* (101) face of α-cristobalite SiO$_2$ carrying 4.9 NH$_2$ per nm², etch step (*O)2Si(OH)2 + H2O(g) → (*O)Si(OH)3 + *OH (H2O breaking the Si-O back bond; once the site has reacted with 1 H2O), lateral cell size: 1.63 nm²: r2SCAN+rVV10 (remark: the surface is metastable, as it has a lower form) Δμ$_z$ per cell (surface with adsorbed products − initial surface, z pointing out of the surface) 0.08 e Å